Computed values

Compound  Symmetry  Case  Functional  Remark  Result
wurtzite GaN  P63mc  Ge on Ga's site next to a vacancy of Ga, charge -1, spin 1/2, about Cs symmetry, nucleus: Ga with 4 N at 1.92 to 1.98 Å, 1.92 Å from the atom with the most spin, mean of 2 alike  r²SCAN on HSE06 geometries  -  quadrupole coupling eQVzz/h of ⁶⁹Ga 16.3 MHz; net spin on the atom (in its Voronoi cell) -0.007 electrons
monoclinic Ga$_2$O$_3$  -  Ga vacancy, charge +1, spin 1, on the Ga site with 4 O at a mean 1.84 Å, about C1 symmetry, nucleus: Ga with 5 O at 1.88 to 2.05 Å, part of the defect, 3.5 Å from the atom with the most spin  hybrid DFT (HSE06)  a lower, rearranged state exists; the state is in doubt  quadrupole coupling eQVzz/h of ⁶⁹Ga -25.9 MHz; field-gradient asymmetry η 0.76; net spin on the atom (in its Voronoi cell) -0.002 electrons; net p spin on the atom (in its PAW sphere) -0.001 electrons
InGaZnO4  P2/m  Pt on Ga's site, Ga and Zn ordered in rows, charge 0, spin 1/2, about Cs symmetry, nucleus: Ga with 5 O at 1.91 to 2.02 Å, 3.14 Å from the atom with the most spin  DD-PBE0 on HSE06 geometries  -  quadrupole coupling eQVzz/h of ⁶⁹Ga 15.5 MHz; net spin on the atom (in its Voronoi cell) -0.002 electrons